First-principles data

orthorhombic ZrHfSi2 [Pmmm]
functional: PBEsol
electronic density of states near the Fermi level (within about 0.2 eV): 0.444 states/eV per atom
mean magnitude of the group velocity on the Fermi surface: 4.439 10⁵ m/s

Si4C3Ge [P3m1]
functional: rev-vdW-DF2
electronic density of states near the Fermi level (within about 0.2 eV): 0.215 states/eV per atom